Computed values

When sulfur at the oxygen position ($\mathrm{S_{O}}$) (2-fold site) in monoclinic zinc tungstate (1 out of 16) is calculated with DFT-PBEsol, the substitution energy E$_{sub}$ is 3.38 eV.

We ran DFT-HSE06 on As substituting for Sb in BaSrAg2Sb2 in P-3m1 (1 in 8) (remark: doubtful: it includes the strain energy of another functional's geometry) and found that its substitution energy E$_{sub}$ is 0.06 eV.

We ran MACE-MPA-0 (machine-learned potential) on nickel at the silver position ($\mathrm{Ni_{Ag}}$) in AgTaCl$_{6}$ in R$\bar{3}$, no. 148 (1 out of 4) and found that its substitution energy E$_{sub}$ is 0.25 eV.

When Sn substituting for Si (site 2 of 3) in Y2RuIr3Si4 in P-4m2 (1 in 16) is calculated with DFT-PBEsol, the substitution energy E$_{sub}$ is 1.64 eV.

We ran TM on Sn substituting for In in ScIr2In in Fm-3m (1 in 8) (remark: doubtful: it includes the strain energy of another functional's geometry) and found that its substitution energy E$_{sub}$ is -0.12 eV.

We ran SG4 on tungsten at the molybdenum position ($\mathrm{W_{Mo}}$) in Ti$_{4}$MoC$_{4}$N in R$\bar{3}$m, no. 166 (1 out of 4) (remark: doubtful: it includes the strain energy of another functional's geometry) and found that its substitution energy E$_{sub}$ is -0.02 eV.

When tin at the silicon position ($\mathrm{Sn_{Si}}$) in ScCu$_{2}$Si in Cmcm, no. 63 (1 out of 8) is calculated with MACE-MPA-0 (machine-learned potential), the substitution energy E$_{sub}$ is 1.03 eV.

We ran DFT-PBEsol on lead at the bismuth position ($\mathrm{Pb_{Bi}}$) in Y$_{4}$GeBiSe$_{2}$ in P2/m, no. 10 (1 out of 4) and found that its substitution energy E$_{sub}$ is 0.82 eV.

When bismuth at the tungsten position ($\mathrm{Bi_{W}}$) (site 1 of 3) in Ta$_{3}$W$_{3}$Mo in Cm, no. 8 (1 out of 12) is calculated with SG4 (remark: doubtful: it includes the strain energy of another functional's geometry), the substitution energy E$_{sub}$ is 2.92 eV.

We ran DFT (LDA) on antimony at the sulfur position ($\mathrm{Sb_{S}}$) in HgIn$_{4}$P$_{4}$S in R3m, no. 160 (1 out of 4) (remark: doubtful: it includes the strain energy of another functional's geometry) and found that its substitution energy E$_{sub}$ is 1.79 eV.

When tin at the aluminum position ($\mathrm{Sn_{Al}}$) in Ag$_{7}$Al in Fm$\bar{3}$m, no. 225 (1 out of 4) is calculated with r2SCAN+SOC (remark: doubtful: it includes the strain energy of another functional's geometry), the substitution energy E$_{sub}$ is 0.24 eV.

When La substituting for Ti (site 3 of 3) in Ba2Ti6O13 in C2/m (1 in 12) is calculated with DFT-HSE06, the substitution energy E$_{sub}$ is 0.26 eV.

We ran r2SCAN+rVV10 on cadmium at the scandium position ($\mathrm{Cd_{Sc}}$) in pyrochlore Sc$_{2}$Mn$_{2}$O$_{7}$ (1 out of 8) and found that its substitution energy E$_{sub}$ is 8.00 eV.

When phosphorus at the germanium position ($\mathrm{P_{Ge}}$) in Sc$_{2}$GeTe in P6$_{3}$/mmc, no. 194 (1 out of 8) is calculated with r2SCAN+rVV10 (remark: doubtful: it includes the strain energy of another functional's geometry), the substitution energy E$_{sub}$ is -1.70 eV.

We ran DFT-HSE06 on sodium at the strontium position ($\mathrm{Na_{Sr}}$) in SrCa$_{2}$Zn$_{2}$ in C2/m, no. 12 (1 out of 5) and found that its substitution energy E$_{sub}$ is 0.36 eV.

When Au substituting for Pt in Nb6PtAg in Pm-3 (1 in 4) is calculated with SevenNet-0 (machine-learned potential), the substitution energy E$_{sub}$ is 1.17 eV.

We ran DFT-HSE06 on titanium at the scandium position ($\mathrm{Ti_{Sc}}$) (next to 4 Ag and 6 Ga) in Sc$_{2}$AgGa$_{2}$ in C2/m, no. 12 (1 out of 12) and found that its substitution energy E$_{sub}$ is 1.08 eV.

When magnesium at the palladium position ($\mathrm{Mg_{Pd}}$) in MoSi2-type Ti$_{2}$Pd in I4/mmm, no. 139 (1 out of 9) is calculated with N12 (remark: doubtful: it includes the strain energy of another functional's geometry), the substitution energy E$_{sub}$ is 1.85 eV.

When silver at the calcium position ($\mathrm{Ag_{Ca}}$) in Ca$_{2}$Cu$_{3}$O$_{5}$ in Cmmm, no. 65 (1 out of 8) is calculated with DFT-r2SCAN, the substitution energy E$_{sub}$ is 6.37 eV.

When gallium at the antimony position ($\mathrm{Ga_{Sb}}$) (8-fold site) in La$_{3}$TiSb$_{5}$ in P6$_{3}$/mcm, no. 193 (1 out of 20) is calculated with DFT-HSE06, the substitution energy E$_{sub}$ is 1.36 eV.

We ran DFT-r2SCAN on Al substituting for Fe (next to 2 Co, 4 Fe, 2 Ni and 4 Pt) in Fe6Co3Pt4Ni3 in Cmmm (1 in 12) and found that its substitution energy E$_{sub}$ is -1.22 eV.

We ran DFT-PBEsol on Al substituting for Si (site 2 of 3) in SiO2 in C2/m (1 in 12) and found that its substitution energy E$_{sub}$ is 2.70 eV.

When magnesium at the manganese position ($\mathrm{Mg_{Mn}}$) in Ba$_{3}$Mn$_{2}$WO$_{9}$ in P$\bar{3}$m1, no. 164 (1 out of 4) is calculated with DFT-PBEsol, the substitution energy E$_{sub}$ is -2.49 eV.

When scandium at the titanium position ($\mathrm{Sc_{Ti}}$) in TiPtCu$_{4}$ in F$\bar{4}$3m, no. 216 (1 out of 4) is calculated with r2SCAN-L (remark: doubtful: it includes the strain energy of another functional's geometry), the substitution energy E$_{sub}$ is -0.79 eV.